According to transition-state theory with Eckart tunneling on ωB97M-V//ωB97X-D3(BJ), the insertion channel of the gas-phase SiH2 + SiCl(CH3)3 reaction leading to CH3Si(CH3)2SiH2Cl (remark: this method missed its lab check on rates; overstated, as the saddle lies below the reactants; may be far slower at low pressure) has a log10 k at 100 °C (high-pressure limit, k in cm³ molecule⁻¹ s⁻¹) of -14.0, a log10 k at 200 °C (high-pressure limit, k in cm³ molecule⁻¹ s⁻¹) of -14.0, a log10 k at 300 °C (high-pressure limit, k in cm³ molecule⁻¹ s⁻¹) of -14.0 and a log10 k at 400 °C (high-pressure limit, k in cm³ molecule⁻¹ s⁻¹) of -13.9.